DFT results

A loss peak (mostly the twist of NH2 bonded to two Si) in the infrared difference spectrum (after less before, reacting groups only, field normal to the surface, 20 cm-1 line width) of the step N-MoF5* + N2H4 → N-MoF4(NHNH2)* + HF (earlier: MoF6 binds at N-H and loses F as HF; one surface proton had also moved) on NH2/NH-terminated β-Si3N4(0001) (6.0 NH2 nm⁻², 6.0 NH nm⁻²) (cell area 1.5 nm²) was studied in r²SCAN+rVV10 (remark: such values missed their lab check in r2SCAN+rVV10; the product may have lower forms), where its vibrational frequency in the harmonic approximation equals 1152 cm⁻¹.

The band of the bend of GeH bonded to three Ge (2 modes per cell) at the reacting site before the step PH3(g) → PH2* + H* (at two bonded surface atoms (bare Ge and bare Ge)) on otherwise H-covered Ge(110) (1.4 nm² cell) was studied in r²SCAN+rVV10, where its harmonic band position averaged over modes with intensities as weights equals 578 cm⁻¹ and its vibrational wavenumber in the harmonic approximation with hydrogen exchanged for deuterium equals 412 cm⁻¹.